1. 4H-SiC (space group P63mc), F on C's site next to vanadium (V, which isn't a vacancy) on Si's site, 4H polytype, charge +3, spin 1/2, on the quasi-cubic site of C and the quasi-cubic site of Si, about C1 symmetry, nucleus: Si with 4 C at 1.86 to 1.90 Å, 3.23 Å from the atom with the most spin: HSE06 hybrid DFT (remark: the isotropic part lacks core polarization) smallest-magnitude principal value of the ²⁹Si hyperfine tensor -9.22 MHz, intermediate-magnitude principal value of the ²⁹Si hyperfine tensor -9.71 MHz, largest-magnitude principal value of the ²⁹Si hyperfine tensor -11.6 MHz